Calculated properties

1. the reaction TiCl4* → TiCl3* + Cl* on Al-terminated Al3Ti(110) precovered with 17.1 H per nm², 1.4 nm² cell: rev-vdW-DF2 (remark: the search may have missed a lower arrangement of the layer) stretched Ti-Cl bond length in the TS geometry (bond breaking) 2.70 Å, magnitude of the TS imaginary frequency with the slab atoms held fixed 31 cm-1, net Bader charge of the adsorbate at the transition state -0.83 e, zero-point vibrational energy correction to the forward reaction barrier 0.00 eV